DFT results

We ran r²SCAN on Ti4GeSi3 (space group P2_1/m, no. 11) and found that its ratio of absorption cross-section to particle volume for a small sphere suspended in water at wavelengths of 400 to 700 nm is 16 μm²/μm³ and its ratio of absorption cross-section to particle volume for a small sphere suspended in water at wavelengths of 700 to 1350 nm is 5.3 μm²/μm³.

When Nb5VRh2 (space group P-4m2) is calculated with r²SCAN, the ratio of absorption cross-section to particle volume for a small sphere suspended in water at wavelengths of 400 to 700 nm is 9.8 μm²/μm³ and the ratio of absorption cross-section to particle volume for a small sphere suspended in water at wavelengths of 700 to 1350 nm is 2.7 μm²/μm³.

When ZrAu3 (space group Pmmn, no. 59) is calculated with r²SCAN, the ratio of absorption cross-section to particle volume for a small sphere suspended in water at wavelengths of 400 to 700 nm is 17 μm²/μm³ and the ratio of absorption cross-section to particle volume for a small sphere suspended in water at wavelengths of 700 to 1350 nm is 5.2 μm²/μm³.

When SrCaCuAu (space group Amm2) is calculated with r²SCAN, the ratio of absorption cross-section to particle volume for a small sphere suspended in water at wavelengths of 400 to 700 nm is 35 μm²/μm³ and the ratio of absorption cross-section to particle volume for a small sphere suspended in water at wavelengths of 700 to 1350 nm is 8.1 μm²/μm³.

When Ca2MgSbN (space group P4/mmm, no. 123) is calculated with r²SCAN, the ratio of absorption cross-section to particle volume for a small sphere suspended in water at wavelengths of 400 to 700 nm is 4.7 μm²/μm³ and the ratio of absorption cross-section to particle volume for a small sphere suspended in water at wavelengths of 700 to 1350 nm is 2.4 μm²/μm³.

When CaYMg2Au4 (space group P4/mmm) is calculated with r²SCAN, the ratio of absorption cross-section to particle volume for a small sphere suspended in water at wavelengths of 400 to 700 nm is 40 μm²/μm³ and the ratio of absorption cross-section to particle volume for a small sphere suspended in water at wavelengths of 700 to 1350 nm is 2.0 μm²/μm³.

We ran r²SCAN on ScAu2Zn2 (space group P2_1/m, no. 11) and found that its ratio of absorption cross-section to particle volume for a small sphere suspended in water at wavelengths of 400 to 700 nm is 17 μm²/μm³ and its ratio of absorption cross-section to particle volume for a small sphere suspended in water at wavelengths of 700 to 1350 nm is 4.1 μm²/μm³.

We ran r²SCAN on Mg7InGa5 (space group Imm2, no. 44) and found that its ratio of absorption cross-section to particle volume for a small sphere suspended in water at wavelengths of 400 to 700 nm is 6.6 μm²/μm³ and its ratio of absorption cross-section to particle volume for a small sphere suspended in water at wavelengths of 700 to 1350 nm is 1.4 μm²/μm³.

When CaY2HfAs4 (space group P2/m, no. 10) is calculated with r²SCAN, the ratio of absorption cross-section to particle volume for a small sphere suspended in water at wavelengths of 400 to 700 nm is 13 μm²/μm³ and the ratio of absorption cross-section to particle volume for a small sphere suspended in water at wavelengths of 700 to 1350 nm is 4.2 μm²/μm³.

We ran r²SCAN on Ni3Cu2Zn2 (space group C2/m, no. 12) and found that its ratio of absorption cross-section to particle volume for a small sphere suspended in water at wavelengths of 400 to 700 nm is 19 μm²/μm³ and its ratio of absorption cross-section to particle volume for a small sphere suspended in water at wavelengths of 700 to 1350 nm is 4.7 μm²/μm³.

We ran r²SCAN on La2Ir4GeAs3 (space group P-4m2) and found that its ratio of absorption cross-section to particle volume for a small sphere suspended in water at wavelengths of 400 to 700 nm is 14 μm²/μm³ and its ratio of absorption cross-section to particle volume for a small sphere suspended in water at wavelengths of 700 to 1350 nm is 6.5 μm²/μm³.

We ran r2SCAN+rVV10 on In2GaSe4 (space group I-42m, no. 121) and found that its ratio of absorption cross-section to particle volume for a small sphere suspended in water at wavelengths of 400 to 700 nm is 4.7 μm²/μm³ and its ratio of absorption cross-section to particle volume for a small sphere suspended in water at wavelengths of 700 to 1350 nm is 12 μm²/μm³.

When BiSbAs (space group C2/m, no. 12) is calculated with r2SCAN+rVV10, the ratio of absorption cross-section to particle volume for a small sphere suspended in water at wavelengths of 400 to 700 nm is 8.3 μm²/μm³ and the ratio of absorption cross-section to particle volume for a small sphere suspended in water at wavelengths of 700 to 1350 nm is 2.9 μm²/μm³.

We ran r²SCAN on CaRh2Ge2 (space group I4/mmm, no. 139) and found that its ratio of absorption cross-section to particle volume for a small sphere suspended in water at wavelengths of 400 to 700 nm is 18 μm²/μm³ and its ratio of absorption cross-section to particle volume for a small sphere suspended in water at wavelengths of 700 to 1350 nm is 6.5 μm²/μm³.

We ran r²SCAN on Pd2CuAl (space group P4/mmm, no. 123) and found that its ratio of absorption cross-section to particle volume for a small sphere suspended in water at wavelengths of 400 to 700 nm is 24 μm²/μm³ and its ratio of absorption cross-section to particle volume for a small sphere suspended in water at wavelengths of 700 to 1350 nm is 5.0 μm²/μm³.

We ran r²SCAN on BaZn9Al4 (space group I4/mcm) and found that its ratio of absorption cross-section to particle volume for a small sphere suspended in water at wavelengths of 400 to 700 nm is 8.8 μm²/μm³ and its ratio of absorption cross-section to particle volume for a small sphere suspended in water at wavelengths of 700 to 1350 nm is 2.3 μm²/μm³.

We ran r²SCAN on Ta5Rh (space group C2/m) and found that its ratio of absorption cross-section to particle volume for a small sphere suspended in water at wavelengths of 400 to 700 nm is 13 μm²/μm³ and its ratio of absorption cross-section to particle volume for a small sphere suspended in water at wavelengths of 700 to 1350 nm is 3.5 μm²/μm³.

When Ca2IrPtZn (space group Imm2, no. 44) is calculated with r²SCAN, the ratio of absorption cross-section to particle volume for a small sphere suspended in water at wavelengths of 400 to 700 nm is 17 μm²/μm³ and the ratio of absorption cross-section to particle volume for a small sphere suspended in water at wavelengths of 700 to 1350 nm is 7.1 μm²/μm³.

When PdCu6Ag (space group P4/mmm, no. 123) is calculated with r²SCAN, the ratio of absorption cross-section to particle volume for a small sphere suspended in water at wavelengths of 400 to 700 nm is 24 μm²/μm³ and the ratio of absorption cross-section to particle volume for a small sphere suspended in water at wavelengths of 700 to 1350 nm is 3.1 μm²/μm³.

We ran r²SCAN on Sc2MgRh (space group P4/mmm, no. 123) and found that its ratio of absorption cross-section to particle volume for a small sphere suspended in water at wavelengths of 400 to 700 nm is 23 μm²/μm³ and its ratio of absorption cross-section to particle volume for a small sphere suspended in water at wavelengths of 700 to 1350 nm is 7.6 μm²/μm³.

We ran r2SCAN+rVV10 on Y6C2O (space group C2/m) and found that its ratio of absorption cross-section to particle volume for a small sphere suspended in water at wavelengths of 400 to 700 nm is 23 μm²/μm³ and its ratio of absorption cross-section to particle volume for a small sphere suspended in water at wavelengths of 700 to 1350 nm is 10 μm²/μm³.

We ran r²SCAN on Ca4Pd (space group Ibam) and found that its ratio of absorption cross-section to particle volume for a small sphere suspended in water at wavelengths of 400 to 700 nm is 70 μm²/μm³ and its ratio of absorption cross-section to particle volume for a small sphere suspended in water at wavelengths of 700 to 1350 nm is 4.6 μm²/μm³.

When CaBe2Ge2-type ThNi2P2 is calculated with r²SCAN, the ratio of absorption cross-section to particle volume for a small sphere suspended in water at wavelengths of 400 to 700 nm is 13 μm²/μm³ and the ratio of absorption cross-section to particle volume for a small sphere suspended in water at wavelengths of 700 to 1350 nm is 5.4 μm²/μm³.

We ran r²SCAN on SrPd2B2C (space group I4/mmm, no. 139) and found that its ratio of absorption cross-section to particle volume for a small sphere suspended in water at wavelengths of 400 to 700 nm is 15 μm²/μm³ and its ratio of absorption cross-section to particle volume for a small sphere suspended in water at wavelengths of 700 to 1350 nm is 7.6 μm²/μm³.

We ran r²SCAN on Au7GeBi2 (space group P-4m2) and found that its ratio of absorption cross-section to particle volume for a small sphere suspended in water at wavelengths of 400 to 700 nm is 15 μm²/μm³ and its ratio of absorption cross-section to particle volume for a small sphere suspended in water at wavelengths of 700 to 1350 nm is 3.0 μm²/μm³.

We ran r²SCAN on La4Pd12Zn (space group Im-3m, no. 229) and found that its ratio of absorption cross-section to particle volume for a small sphere suspended in water at wavelengths of 400 to 700 nm is 11 μm²/μm³ and its ratio of absorption cross-section to particle volume for a small sphere suspended in water at wavelengths of 700 to 1350 nm is 5.2 μm²/μm³.

When Ni4Zn (space group R-3m, no. 166) is calculated with r²SCAN, the ratio of absorption cross-section to particle volume for a small sphere suspended in water at wavelengths of 400 to 700 nm is 16 μm²/μm³ and the ratio of absorption cross-section to particle volume for a small sphere suspended in water at wavelengths of 700 to 1350 nm is 3.4 μm²/μm³.

When Ti5Sn2N3 (space group R-3m) is calculated with r²SCAN, the ratio of absorption cross-section to particle volume for a small sphere suspended in water at wavelengths of 400 to 700 nm is 19 μm²/μm³ and the ratio of absorption cross-section to particle volume for a small sphere suspended in water at wavelengths of 700 to 1350 nm is 5.0 μm²/μm³.

When CaAu8Ga4 (space group I4/mmm, no. 139) is calculated with r²SCAN, the ratio of absorption cross-section to particle volume for a small sphere suspended in water at wavelengths of 400 to 700 nm is 18 μm²/μm³ and the ratio of absorption cross-section to particle volume for a small sphere suspended in water at wavelengths of 700 to 1350 nm is 2.9 μm²/μm³.

When Gd3ZrO (space group Pm-3m, no. 221) is calculated with r²SCAN, the ratio of absorption cross-section to particle volume for a small sphere suspended in water at wavelengths of 400 to 700 nm is 20 μm²/μm³ and the ratio of absorption cross-section to particle volume for a small sphere suspended in water at wavelengths of 700 to 1350 nm is 5.4 μm²/μm³.

When Sc2IrPd3Ge4 (space group P-4m2) is calculated with r²SCAN, the ratio of absorption cross-section to particle volume for a small sphere suspended in water at wavelengths of 400 to 700 nm is 17 μm²/μm³ and the ratio of absorption cross-section to particle volume for a small sphere suspended in water at wavelengths of 700 to 1350 nm is 5.0 μm²/μm³.

We ran r²SCAN on MnNi2CuN (space group P4/mmm, no. 123) and found that its ratio of absorption cross-section to particle volume for a small sphere suspended in water at wavelengths of 400 to 700 nm is 17 μm²/μm³ and its ratio of absorption cross-section to particle volume for a small sphere suspended in water at wavelengths of 700 to 1350 nm is 6.1 μm²/μm³.